- trigonal ZrNb2Si2C5 (P3m1), B dopant on a C site (next to 4 Nb), 1 out of 20: r²SCAN+SOC density of states within about 0.4 eV of the Fermi level 0.253 states/eV per atom
- cubic MoCu3Te4 (P-43m), Se dopant on a Te site, 1 out of 16: r²SCAN+SOC density of states within about 0.4 eV of the Fermi level 0.706 states/eV per atom
- hexagonal Fe7B3 (P63mc), neutral C interstitial, 40 atoms per supercell: DFT (LDA) density of states within about 0.4 eV of the Fermi level 0.983 states/eV per atom, spin polarisation near the Fermi level -21.00 %, net spin moment of the cell 45.6 μB, largest spin moment on one atom 1.893 μB
- monoclinic AgCu2AuSn2 (C2/c): DFT-r2SCAN density of states within about 0.4 eV of the Fermi level 0.318 states/eV per atom
- orthorhombic TiIrGe (Pnma), neutral Ti-site vacancy, 24 atoms per supercell: DFT-HSE06 density of states within about 0.4 eV of the Fermi level 0.360 states/eV per atom
- rhombohedral TiCuAl5 (R3m), Sn dopant on an Al site (site 4 of 5), 1 out of 20: DFT-PBEsol density of states within about 0.4 eV of the Fermi level 0.593 states/eV per atom
- tetragonal Mg3Sc4Cu (P4/mmm), Cd dopant on a Mg site (13-fold site), 1 out of 12: DFT-PBEsol density of states within about 0.4 eV of the Fermi level 1.060 states/eV per atom
- δ-MoN (P63mc), Mn substituting for Mo (site 1 of 2), 1 in 16: rMS-RPBEl density of states within about 0.4 eV of the Fermi level 0.390 states/eV per atom
- tetragonal Co3Se4 (I41/amd): SCAN+rVV10 density of states within about 0.4 eV of the Fermi level 0.719 states/eV per atom
- Mg2Pt4AlSi3 (P-4m2): r²SCAN+SOC density of states within about 0.4 eV of the Fermi level 0.377 states/eV per atom
- BaPtIn3 (P4/nmm), neutral In vacancy (next to 4 Pt), 30-atom cell: rMS-RPBEl density of states within about 0.4 eV of the Fermi level 0.478 states/eV per atom
- V3Te2 (I4/mmm), P substituting for Te, 1 in 10: HSE06+D3(BJ) density of states within about 0.4 eV of the Fermi level 0.551 states/eV per atom
- monoclinic Sc3Hf2N4 (C2/m), As dopant on a N site (next to 3 Hf and 3 Sc), 1 out of 12: DFT-r2SCAN density of states within about 0.4 eV of the Fermi level 0.328 states/eV per atom
- VCr3Rh20 (Fmm2): DFT-HSE06 density of states within about 0.4 eV of the Fermi level 0.812 states/eV per atom, energy of mixing from CrRh5 and VRh5 in the P-62m structure -3.610 meV/atom
- monoclinic Hf2Nb2CN2 (C2), P dopant on a C site, 1 out of 5: DFT-PBEsol (remark: doubtful: it relaxed to a cell whose proportions differ from the given one's by over 8%) density of states within about 0.4 eV of the Fermi level 0.429 states/eV per atom
- Sn4GeSi3 (P1), neutral Sn vacancy (next to 2 Si and 2 Sn), 32-atom cell: SCAN density of states within about 0.4 eV of the Fermi level 0.184 states/eV per atom